Simulation summary

With DFT-r2SCAN, we obtain for O_i in alpha-quartz silica in P3221 (defect charge -2, C1 point symmetry) a shortest O–Si bond length at the defect (72-site supercell, single k-point) of 1.655 angstrom and a total magnetic moment (spin contribution) of 0 Bohr magnetons.